DFT results

Formula & Symmetry & Theory & Result \\
\hline
Ni2Co(PO4)2 & P2_1 & r²SCAN+U & number of 3d electrons per nickel atom in filled states 8.2; Ni 3d-band center vs. VBM (occupied states) -2.84 eV; number of 3d electrons per cobalt atom in filled states 7.2; Co 3d-band center vs. VBM (occupied states) -2.38 eV; number of 3p electrons per phosphorus atom in filled states 1.0; P 3p-band center vs. VBM (occupied states) -6.00 eV \\
NaLi2Ni(CO3)(PO4) & P2_1 & r²SCAN+U & number of 3d electrons per nickel atom in filled states 8.2; Ni 3d-band center vs. VBM (occupied states) -2.29 eV; number of 2p electrons per carbon atom in filled states 1.4; C 2p-band center vs. VBM (occupied states) -6.08 eV; number of 3p electrons per phosphorus atom in filled states 1.1; P 3p-band center vs. VBM (occupied states) -5.33 eV \\
ErCoSn & Pnma & r²SCAN & number of 5d electrons per erbium atom in filled states 2.2; erbium 5d band centre (filled states only, Fermi level at zero) -2.29 eV; number of 3d electrons per cobalt atom in filled states 7.8; cobalt 3d band centre (filled states only, Fermi level at zero) -2.13 eV; number of 5s electrons per tin atom in filled states 1.3; tin 5s band centre (filled states only, Fermi level at zero) -8.01 eV \\
Ca2InSn5 & Pbam & r²SCAN & number of 5p electrons per tin atom in filled states 2.7; tin 5p band centre (filled states only, Fermi level at zero) -2.70 eV \\